Calculated properties

HSE06 hybrid DFT run on CsRbHgTe [F4̄3m] finished: strong optical absorption onset E_onset at 10 μm⁻¹ = 2.694 eV, reflectivity at 589 nm = 20.57 %, optical constant n at 589 nm = 2.660, optical constant n at 193 nm = 2.162, imaginary part of the refractive index at 193 nm = 0.953
PET-OMAD-S (machine-learned potential) run on Ga2Al2As3P [R3m] finished: orientation-averaged phonon thermal conductivity at 300 K = 27.91 W m⁻¹ K⁻¹, lattice thermal conductivity perpendicular to the c axis at 300 K = 31.94 W m⁻¹ K⁻¹, direction-averaged lattice contribution to the thermal conductivity at 300 K with every element isotopically pure = 28.24 W m⁻¹ K⁻¹